DFT results

C2H6 adsorbed on Co/Si-terminated CoSi(100) was studied in RPBE//rev-vdW-DF2 (remark: the same calculation in rev-vdW-DF2 missed its lab check), where its E_ads (negative if bound) equals 0.14 eV and its ΔEf [CH4(g)/H2(g) reference] equals 0.96 eV.
A Zn atom (bonded to 4 O at 1.93 to 1.96 Å) in InGaZnO4 (amorphous) (defect-free, quenched sample 5) was studied in r2SCAN (remark: such values missed their lab check; a learned potential made the glass), where its electric quadrupole interaction constant C_Q(⁶⁷Zn) equals -13.5 MHz and its asymmetry ηQ of the quadrupole coupling tensor equals 0.57.
Y-doped layered hexagonal GaN (16.7% of cation sites, layers held flat) (clamped to the wurtzite phase's (0001) plane at 0% biaxial strain, one quasi-random Ga40Y8N48 cell) was studied in LDA (remark: not checked against measurements), where its lattice constant a equals 3.257 Å and its c-axis lattice constant equals 5.064 Å.
Within ωB97M-V//ωB97X-D3(BJ), the gas-phase ion-pair formation e⁻ + Ir(Me-amd)(C2H4)2 → Ir(C2H4)2⁺ + Me-amd⁻ + e⁻ (Me-amd: N,N'-dimethylacetamidinato) (remark: not checked against measurements; a ground state's spin is unsure) is found to have a reaction threshold energy from thermochemistry at 0 K of 9.32 eV.
Within r2SCAN+rVV10, the reaction GeH3SiH3(g) → GeH2SiH3* + H* (dissociative adsorption) at the two atoms of one dimer (bare Si and bare Si) on clean Si(001)-2×1 (2.36 nm² cell) (remark: so low a frequency is only rough) is found to have a TS imaginary frequency (lower bound) of 151 cm^-1.
Within r2SCAN, P at the Σ3(112)[1-10] symmetric tilt GB in fcc Cu (substituting for Cu, 1.6 solute atoms per nm²) is found to have a minimum P–Cu separation of 2.37 Å, a P solute Bader net charge of -0.59 e and a normal expansion relative to the clean grain boundary of 0.06 Å.
Hf0.5Zr0.5O2 (Pca2₁) doped with Ti at 6.25% of the cation sublattice ((111) film at -3% biaxial strain, one quasi-random Hf15Zr15Ti2O64 cell, single domain, axis 1 the long one and 3 along the polarization as counted from fluorite) was studied in LDA (remark: not checked against measurements), where its elastic constant C44 equals 92 GPa, its elastic constant C55 equals 107 GPa and its elastic constant C66 equals 147 GPa.
the gas-phase ion-pair formation e⁻ + HNEtMe → CH2NHMe⁺ + CH3⁻ + e⁻ (parent molecule: ethylmethylamine) was studied in B2GP-PLYP-D3(BJ)//ωB97X-D3(BJ) (remark: not checked against measurements), where its reaction threshold energy from thermochemistry at 0 K equals 9.18 eV.
An O atom (bonded to 1 In and 3 Zn at 2.00 to 2.08 Å) in amorphous In-Zn mixed oxide with a molar In-to-Zn ratio of 1:1 (defect-free, quenched sample 4) was studied in LAK on r2SCAN geometries (remark: such values missed their lab check; a learned potential made the glass), where its NQCC C_Q for ¹⁷O equals 3.35 MHz.
Within ωB97M-V//ωB97X-D3(BJ), the gas-phase dissociative ionization e⁻ + PH2(NH2) → PH(NH2) + H⁺ + 2 e⁻ (remark: not checked against measurements; a structure keeps a stray imaginary mode) is found to have a reaction threshold energy from thermochemistry at 0 K of 16.63 eV.
Within r2SCAN+rVV10//rev-vdW-DF2, the reaction CH3C(C)O* + O* → CH2C(C)O* + OH* on Mo(110) (remark: the same calculation in rev-vdW-DF2 missed its lab check) is found to have an energy barrier measured from the isolated adsorbed reactants of 1.52 eV.
Within harmonic transition-state theory on rev-vdW-DF2, the elementary step *Cp → *cyclo[CCHCHCHCH] + *H on the Al/Co termination of CoAl(110) (remark: this method missed its lab check on barriers) is found to have a 200 °C forward rate constant, log10(k/s⁻¹) of 6.6, a 300 °C forward rate constant, log10(k/s⁻¹) of 7.9, a 400 °C forward rate constant, log10(k/s⁻¹) of 8.8 and a 300 °C reverse rate constant per site at unit coverages, log10(k/s⁻¹) of 8.0.
Within r2SCAN+SOC + Boltzmann transport with a constant mean free path, orthorhombic Rb2Au3 in Immm (r2SCAN structure, axes a < b < c) (remark: the same calculation in r2SCAN missed its lab check; so anisotropic that a polycrystal's value can lie far from the mean) is found to have a weak-field ordinary Hall coefficient at 295 K with the magnetic field along the a axis of -6.37 ×10⁻¹⁰ m³/C, an initial slope dρ_H/dB of the ordinary Hall resistivity for B ∥ b at 295 K (negative if electron-like) of -5.92 ×10⁻¹⁰ m³/C, an ordinary Hall coefficient R0 in the low-field limit (T = 295 K, H ∥ c, negative for electrons) of 1.57 ×10⁻¹⁰ m³/C and a directional mean of the ordinary Hall coefficient for ωcτ ≪ 1 at 295 K (RH < 0 for electrons) of -3.58 ×10⁻¹⁰ m³/C.
the gas-phase reaction TaCl4(NEt2) → TaCl3(NEt2) + Cl was studied in PBE0-D3(BJ), where its length of the Ta-Cl bond to the dissociating ligand before dissociation equals 2.338 Å, its total Mayer-Wiberg bond order to the leaving ligand equals 0.87, its relaxed force constant of the breaking bond equals 192 N/m, its total Bader charge of the departing ligand in the reactant complex equals -0.59 e and its bond snapping energy (electronic, unrelaxed fragments) equals 471 kJ/mol.
Within ωB97M-V/SMD//B3LYP-D4, the second transition state in the aqueous oxidation of the Si-Si bond of Si(SiH3)2(OH)-SiH3 (a cluster model of silicon) by HO2⁻ (1 further explicit water, etchant at 1 mol/L, multistep oxidation; at this point: Si-O forms, Si-Si breaks, O-O breaks and H transfer) (remark: the vibrations don't confirm a saddle) is found to have a Wiberg bond order between the central Si and the leaving Si of 0.72, a partial charge on the central Si from IAO population analysis of 0.78 e and an IAO charge on the leaving Si of 0.24 e.
The reaction O-[C6H15Si]* + MoO2Cl2 → O-MoOCl2(O[C6H15Si])* at a full inhibitor layer of butyl(dimethylamino)dimethylsilane (bound by SiMe2(nBu)(NMe2) + H* → SiC6H15* + C2H7N; 2.7 per nm²), less one molecule per cell, on a-Al2O3 slab with 7.2 surface OH per nm² (1.11 nm² cell, gas at 10 Pa) was studied in transition-state theory on ωB97M-V//r2SCAN+rVV10 (remark: not checked against measurements; an unconfirmed saddle; one patch of a glass that a learned potential made; the product can fall back, so it assumes a further step that takes 1 s; the reference layer relaxed to a lower form; the slab has a lower form; with estimated vibrations), where its log10 of the net rate per site in s⁻¹ at 250 °C, ignoring competing reactions equals -3.2, its log10 of the net rate per site in s⁻¹ at 400 °C, ignoring competing reactions equals -4.4 and its log10 of the net rate per site in s⁻¹ at 550 °C, ignoring competing reactions equals -6.2.
The reaction H(g) → H(surface) on initially bare Pd(111), after adsorbing 5.1 H per nm² (0.79 nm² cell) was studied in RPBE//r2SCAN+rVV10 (remark: r2SCAN+rVV10 missed its lab check; its electronic state is in doubt; r2SCAN+rVV10's magnetism here may be an artefact), where its mean energy of reaction for building up this coverage from zero equals -2.66 eV.
The band of the N-H stretch of weakly hydrogen-bonded NH bonded to two Si (one mode per cell) at the reacting site before the step N-H* + SiH3(NiPr2) → N-SiH3* + HNiPr2 on β-Si3N4(0001) with 6.0 NH2 and 6.0 NH per nm² (1.5 nm² cell) was studied in r2SCAN+rVV10 (remark: such values missed their lab check in r2SCAN+rVV10; rough for a hydrogen-bonded group), where its fundamental frequency in the Morse oscillator model equals 3221 cm^-1.
Within r2SCAN, orthorhombic LuAl in Pbcm (r2SCAN structure, axes c < a < b) is found to have a Fermi velocity averaged over the Fermi surface of 3.07 ×10⁵ m/s.
Within PBEsol, Pt at the coincidence interface of Mo(001) with TiN(001) (one solute atom per 0.79 nm², matched at 8:9 surface cells, rotated by 45°, TiN strained by -0.7% and -0.7%) (remark: not checked against measurements; an idealized interface, with no sites tried inside the TiN) is found to have a lowest segregation energy, referenced to a substitutional site in bulk Mo (negative values favour segregation) of -2.67 eV.
the gas-phase reaction Rh(MeCp)(CO)2 + NH3 → Rh(NH2)(CO)2 + MeCpH was studied in transition-state theory on CCSD(T)//PBE0-D3(BJ) (remark: not checked against measurements; the saddle lies below the separated products; the barrier from the reactants' complex may be much higher), where its log10 of the effective first-order rate constant in s⁻¹ for 100 Pa of coreactant at 200 °C equals -12.3, its log10 of the effective first-order rate constant in s⁻¹ for 100 Pa of coreactant at 300 °C equals -9.8 and its log10 of the effective first-order rate constant in s⁻¹ for 100 Pa of coreactant at 400 °C equals -8.0.
Within transition-state theory on r2SCAN+rVV10, the reaction Al-O + NH3 → Al-NH2 + H-O of one molecule with one Al-O bond in amorphous Zr2Al2O7 (at one 1.83 Å bond picked for a low transition state, with the attacked Al bonded to 5 O, and the leaving O to 2 Al and 1 Zr at angles of 111° and 127° to the bond) (remark: not checked against measurements; a learned potential made the glass; other bonds change too; may be several orders of magnitude too high; the search is unsure in glasses with a metal; the attacked bond doesn't fully break; no tunnelling or back reaction) is found to have a common logarithm of the rate constant in s⁻¹ at T = 25 °C, given a molecule neighboring the bond of -6.8 and a log10 per-bond rate (s⁻¹, equilibrated with 1 bar of gas, 25 °C) of -12.0.
the gas-phase dissociative ionization e⁻ + MoCl2(OEt) → MoCl2⁺ + OEt + 2 e⁻ was studied in r2SCAN-D4//ωB97X-D3(BJ) (remark: not checked against measurements; a structure keeps a stray imaginary mode), where its reaction threshold energy from thermochemistry at 0 K equals 12.31 eV.
The initial uptake of Mo(CO)6 after the inhibitor isopropanol (100 Pa; a full layer wherever it stays) on bare W(110) versus amorphous Si3N4 with 4.3 NH2 and 4.3 NH per nm² (precursor at 10 Pa) was studied in transition-state theory on rev-vdW-DF2//r2SCAN+rVV10 (no better than guessing on published processes) (remark: this method missed its lab check on sticking probabilities; first steps on ideal surfaces, not a film's selectivity; one patch of a glass that a learned potential made; the slab has a lower form; this approach missed its lab check on selectivity; uptake on Si3N4 is rough; uptake on W(110) is rough), where its decadic logarithm of the uptake rate ratio r(W(110))/r(Si3N4) at 150 °C equals -6.5, its decadic logarithm of the uptake rate ratio r(W(110))/r(Si3N4) at 250 °C equals -5.6 and its decadic logarithm of the uptake rate ratio r(W(110))/r(Si3N4) at 350 °C equals -5.0.